Simulation summary

Calculations on the reaction O-[C3H9Si]* + InMe3 → O-InMe2* + [C3H9Si]Me (InMe3 = trimethylindium) at a full inhibitor layer of (dimethylamino)trimethylsilane (bound by SiMe3(NMe2) + H* → SiC3H9* + C2H7N; 2.5 per nm²), less one molecule per cell, on amorphous HfO2 with 6.7 OH per nm² (1.19 nm² cell, gas at 10 Pa) with transition-state theory on rev-vdW-DF2//r2SCAN+rVV10 (remark: not checked against measurements; one patch of a glass that a learned potential made; with estimated vibrations) yield a log10 of the rate constant of the reaction from the adsorbed state in s⁻¹ (250 °C) of -9.3.